DFT results

formula, system, functional, remark, result
low-density a-InGaZnO4 (ρ = 4.75 g/cm³), "In atom (bonded to 5 O; to 4 O without the defect; 2.72 Å from the defect) at interstitial H (charge -1; as a hydroxyl; nearest metals Zn at 2.4 Å, In at 2.7 Å, Ga at 3.0 Å, Zn at 3.4 Å and Zn at 4.0 Å)", LAK on r²SCAN geometries, "such values missed their lab check, which had only other elements; a learned potential made the glass; metals trap two of the electrons, and in HSE06 such forms are almost never as stable as charge +1; includes a lasting rearrangement of the glass", quadrupole coupling C_Q of ¹¹⁵In -156 MHz
amorphous indium gallium zinc oxide with an atomic ratio of In:Ga:Zn = 3:1:2, "In atom (bonded to 5 O at 2.09 to 2.34 Å), defect-free, melt-quenched sample 5", HSE06 on r²SCAN geometries, "such values missed their lab check, which had only other elements; a learned potential made the glass; the sign means little, as η is near 1", quadrupole coupling C_Q of ¹¹⁵In 180 MHz
amorphous In-Ga-Zn oxide (In:Ga:Zn = 3:1:1), "In atom (bonded to 5 O; to 6 O without the defect; 2.59 Å from the defect) at an O vacancy (charge 0; the missing O was bonded to 4 In; nearest metals In at 1.9 Å, In at 2.0 Å, In at 2.6 Å, In at 2.6 Å and In at 3.6 Å)", r2SCAN, "such values missed their lab check, which had only other elements; a learned potential made the glass", quadrupole coupling C_Q of ¹¹⁵In -230 MHz; field-gradient asymmetry η 0.08
a-InZnO (In:Zn = 2:1), "In atom (bonded to 5 O; 3.26 Å from the defect) at interstitial H (charge -1; as a hydroxyl; nearest metals In at 2.5 Å, Zn at 2.6 Å, In at 2.7 Å, In at 2.9 Å and In at 2.9 Å)", r2SCAN, "such values missed their lab check, which had only other elements; a learned potential made the glass; it may ionize in a larger cell; metals trap two of the electrons, and in HSE06 such forms are almost never as stable as charge +1; includes a lasting rearrangement of the glass", quadrupole coupling C_Q of ¹¹⁵In -134 MHz; field-gradient asymmetry η 0.65
a-InGaO (In:Ga = 1:2), "In atom (bonded to 6 O; 3.76 Å from the defect) at interstitial H (charge -1; as H on metal; nearest metals Ga at 1.5 Å, Ga at 2.2 Å, Ga at 2.8 Å, Ga at 3.1 Å and Ga at 3.7 Å)", LAK on r²SCAN geometries, "such values missed their lab check, which had only other elements; a learned potential made the glass; usually not the lowest form at this charge; includes a lasting rearrangement of the glass", quadrupole coupling C_Q of ¹¹⁵In 141 MHz
amorphous In-Zn oxide (In:Zn = 1:2), "In atom (bonded to 6 O at 2.11 to 2.19 Å), defect-free, quenched sample 1", r2SCAN, "such values missed their lab check, which had only other elements; a learned potential made the glass; the sign means little, as η is near 1", quadrupole coupling C_Q of ¹¹⁵In 47 MHz; field-gradient asymmetry η 0.96
amorphous In-Ga-Zn oxide (In:Ga:Zn = 1:4:1), "In atom (with a share of the trapped electrons; neighbours O at 2.13, 2.17, 2.20 and 2.63 Å; nearest metal In at 2.92 Å; 4.36 Å from the defect) at interstitial H (charge -1; as a hydroxyl; nearest metals Ga at 2.4 Å, Zn at 2.6 Å, In at 2.8 Å, In at 2.9 Å and Ga at 3.2 Å)", HSE06 on r²SCAN geometries, "such values missed their lab check, which had only other elements; a learned potential made the glass; metals trap two of the electrons, and in HSE06 such forms are almost never as stable as charge +1", quadrupole coupling C_Q of ¹¹⁵In -288 MHz; field-gradient asymmetry η 0.56
amorphous In2O3, "In atom (bonded to 6 O at 2.06 to 2.40 Å), defect-free, quenched sample 2", r²SCAN with semicore states, "such values missed their lab check, which had only other elements; a learned potential made the glass", quadrupole coupling C_Q of ¹¹⁵In -105 MHz